DFT results

Task: estimate the GGA-PBE result for rocksalt HfC (-3% (001) biaxial strain) (remark: without LO-TO splitting).
Answer: highest zone-center phonon frequency 516 cm-1

Q: What does PBE+D3(BJ) give for Mg7PbSe6Te2 in Amm2 (uniaxial strain ε = +1.2% along [001])?
A: The energy relative to the unstrained cell is 0.249 meV/atom and the uniaxial stress, positive in tension is 0.226 GPa.